Calculated properties

Task: estimate the r2SCAN result for AgPd (space group I41/amd) (remark: doubtful).
Answer: Fermi velocity averaged over the Fermi surface 5.889 10⁵ m/s

Q: What does PBEsol give for ZrPd (space group P4/nmm) (in the TaPd lattice) (remark: doubtful)?
A: The Fermi velocity averaged over the Fermi surface is 3.690 10⁵ m/s.

Q: What does vdW-DF3-opt2 give for Mg2AuSn (space group P4/mmm)?
A: The Fermi velocity averaged over the Fermi surface is 10.60 10⁵ m/s.

Q: What does HSE06 give for Ba2CoGa (space group R3m) (remark: doubtful)?
A: The Fermi velocity averaged over the Fermi surface is 2.568 10⁵ m/s.

Q: What does PBEsol give for anti-CdI2-type Ta2C (under biaxial strain of -0.8% in the (11-20) plane) (remark: doubtful)?
A: The Fermi velocity averaged over the Fermi surface is 4.101 10⁵ m/s.

Task: estimate the MS-B86bl result for MgScGa2 (space group P4/mmm) (remark: doubtful).
Answer: Fermi velocity averaged over the Fermi surface 7.457 10⁵ m/s

Task: estimate the WC result for AuSn (space group I4/mmm) (remark: doubtful).
Answer: Fermi velocity averaged over the Fermi surface 11.19 10⁵ m/s

Q: What does r2SCAN give for SrMgIrGa (space group R3m) (on the lattice of SrMgNiGa) (remark: doubtful)?
A: The Fermi velocity averaged over the Fermi surface is 4.752 10⁵ m/s.